Simulation summary

r²SCAN gives Ta4PtZn2 [P6222] a ρ of 15.39 g/cm³, a formation energy with respect to competing phases of 55 meV atom⁻¹, a cohesion energy of 6.05 eV atom⁻¹ and a density of states at the Fermi level of 0.66 per eV per atom.
r²SCAN+rVV10 predicts that orthorhombic Ba1 Cu1 Rh1 [Imma] has a bulk modulus B<sub>0</sub> of 86 GPa.
r²SCAN+U predicts that rhombohedral Ni6 O9 V2 [R-3] has a net magnetization of 0.00 μB per atom.
r²SCAN gives the (01-12) surface plane of rhombohedral Al1 Be8 Cu3 [R3m] a surface formation energy of 2.07 J/m².
r²SCAN predicts that a neutral O vacancy in In7GaO12 [C2/c] (O-rich) has an E<sub>f</sub> of 4.01 eV.
r²SCAN predicts that the (110) surface of Fe8Ga [I4/mmm] has a r2SCAN-calculated energy of nondissociative adsorption of N<sub>2</sub> of -1.10 eV.
r²SCAN predicts that BaIrIn6 [P4/mmm] has a ρ of 8.06 g/cm³, a formation energy with respect to competing phases of 29 meV atom⁻¹, a cohesion energy of 3.35 eV atom⁻¹ and a density of states at the Fermi level of 0.35 per eV per atom.
r²SCAN gives monoclinic Ba7 O64 Se8 Tl1 V16 [Pm] a ρ of 4.44 g/cm³, a formation energy with respect to competing phases of 13 meV atom⁻¹ and a cohesion energy of 5.31 eV atom⁻¹.
HSE predicts that triclinic Na4 O5 Sb2 [P-1] has a calculated electronic band gap of 3.27 eV.
r²SCAN+rVV10 gives Na2SnGeP2 [Pmc21] a formation energy per atom of -0.36 eV atom⁻¹.
r²SCAN+rVV10, with faces that a learned potential relaxed and DFT didn't gives cubic Ge20 I4 Sb3 [Pm-3n] (face: (1 0 0)) an E<sub>f</sub> (5 nm NP, from slabs relaxed by MLIP, not DFT) of 0.097 eV atom⁻¹.
GGA-PBEsol predicts that Rb3PbLa4Ta5O21 [Pm] has a volume per atom of 17.2 A^3/atom.
r²SCAN gives tetragonal Ga2 Ir1 Mn1 [I4/mmm] a formation energy per atom of -0.39 eV atom⁻¹.
r²SCAN+rVV10 gives tetragonal N17 Sc15 [I4mm] a volume per atom of 11.4 A^3/atom.
r²SCAN gives orthorhombic Ni1 P2 Ru1 [Pmn2<sub>1</sub>] a net magnetization of 0.00 μB per atom.
r²SCAN+rVV10 gives ZrW2O8 [P21/m] a net magnetization of 0.00 μB per atom.